r2SCAN+rVV10 gives yttrium antimonide (100) (Fm-3m)/arsenic telluride (201) (C2/m) a shortest distance across of 3.06 Å and an interface dipole of -0.310 eV.
r2SCAN+rVV10 gives CoPt(100) (P4/mmm)/silicon carbide (110) (F-43m) a shortest distance across of 2.12 Å and an interface dipole of -0.585 eV.
r2SCAN+rVV10 gives magnesium scandium sulfide (110) (Fd-3m)/carbon(110) (Fd-3m) a shortest distance across of 1.84 Å.
r2SCAN+rVV10 gives I-42d CdSnP2(100) on Fd-3m C(100) a shortest distance across of 1.87 Å.
r2SCAN+rVV10 predicts that tungsten disilicide (110) (I4/mmm)/barium titanate (11-20) (R3m) has a shortest distance across of 2.03 Å and an interface dipole of 0.685 eV.
r2SCAN+rVV10 predicts that Cmcm ScGe2(010) on I4/mmm Ba2SnO4(001) has a shortest distance across of 1.83 Å and an interface dipole of 1.33 eV.
r2SCAN+rVV10 gives calcium(100) (Fm-3m)/zirconium triselenide (001) (P2_1/m) a shortest distance across of 2.86 Å and an interface dipole of -1.91 eV.
r2SCAN+rVV10 gives Ta3B2(110) (P4/mbm)/beryllium aluminate (010) (Pnma), fit 2 a shortest distance across of 1.94 Å.
r2SCAN+rVV10 predicts that carbon(110) (Fd-3m)/TaRuSb(110) (F-43m) has a shortest distance across of 2.14 Å.
r2SCAN+rVV10 predicts that TaNi2(001) (I4/mmm)/tellurium(10-10) (P3_121) has a shortest distance across of 2.43 Å and an interface dipole of 0.595 eV.
r2SCAN+rVV10 predicts that I4/mcm Nb5Ge3(101) on C2/c LaNbO4(010) has a shortest distance across of 2.01 Å and an interface dipole of 0.704 eV.
r2SCAN+rVV10 gives Cmcm YSi(111) on P21/c Bi2O3(010) a shortest distance across of 1.74 Å and an interface dipole of 0.0450 eV.
r2SCAN+rVV10 predicts that sodium(110) (Im-3m)/lead sesquioxide (10-1) (P2_1/c) has a shortest distance across of 2.22 Å and an interface dipole of -1.77 eV.
r2SCAN+rVV10 gives Fm-3m NbN(100) on Fm-3m Li2Te(110) a shortest distance across of 2.11 Å and an interface dipole of -0.539 eV.
r2SCAN+rVV10 gives Ti2GaN(0001) (P6_3/mmc)/lanthanum oxysulfide (0001) (P-3m1) a shortest distance across of 2.01 Å and an interface dipole of 2.81 eV.
r2SCAN+rVV10 predicts that magnesium(0001) (P6_3/mmc)/antimony telluride (0001) (R-3m) has a shortest distance across of 2.89 Å and an interface dipole of -0.402 eV.